Simulation summary

At the vdW-DF3-opt1 level, Ag4SiGeSe5S in No. 8 (remark: doubtful: it includes the strain energy of another functional's geometry) shows an alloy formation enthalpy from the Cm parent compounds Ag4SiGeSe6 and Ag4SiGeS6 of 10.53 meV per atom.